Calculated properties

| crystal | space group | system | functional | density of states N(E) averaged over approximately E<sub>F</sub> ± 0.4 eV [states/eV per atom] |
|---|---|---|---|---|
| TiZrSi<sub>4</sub> | F222, orthorhombic | substitutional As on the Si site (As<sub>Si</sub>) (next to 9 Si, 2 Ti and 3 Zr), doped with 4.17% arsenic | DFT-PBEsol | 0.329 |